crystal & space group & system & method & remark & result \\
\hline
La$_{4}$Ni$_{3}$PtO$_{10}$ & P$\bar{1}$ & - & HSE06 & - & lattice constant a 5.587 Å; lattice constant b 5.615 Å; lattice constant c 7.592 Å; density 7.633 g/cm³; mean distance to the nearest neighbour 2.041 Å; shortest distance from Ni to its first shell of neighbours 1.871 Å \\
Co2As & I4/mmm & - & PBEsol & doubtful & density of states within about 0.4 eV of the Fermi level 0.865 states/eV per atom \\
Sc2Au2Cd3 & R-3m & - & r2SCAN & - & density of states within about 0.2 eV of the Fermi level 0.425 states/eV per atom \\
chalcopyrite CdSnAs$_{2}$ & I$\bar{4}$2d & (001) biaxial strain, ε$_{∥}$ = +3%, ε$_{⊥}$ = 0 & PBEsol & - & energy relative to the unstrained cell 16.91 meV/atom; mean in-plane stress, positive in tension 3.131 GPa \\
SrTi$_{2}$HfO$_{6}$ & P$\bar{6}$m2 & - & PET-OMat-S (machine-learned potential) & - & volume 13.7 Å³/atom \\
Ga$_{4}$B$_{3}$N$_{6}$Sb & R3m & - & PET-OMat-S (machine-learned potential) & - & elastic constant C11 -61.34 GPa; elastic constant C12 416.8 GPa; elastic constant C13 93.90 GPa; elastic constant C33 292.0 GPa; elastic constant C44 38.63 GPa \\
NbAu$_{2}$Co & P4/mmm & - & PBEsol & - & density 14.65 g/cm³; mean distance to the nearest neighbour 2.679 Å; lattice constant a 3.789 Å; lattice constant c 4.308 Å; mean distance from the Au site to its 12 nearest neighbours 2.805 Å \\
HfVIr6 & Fm-3m & - & PBEsol & - & calculated band gap 0.00 eV \\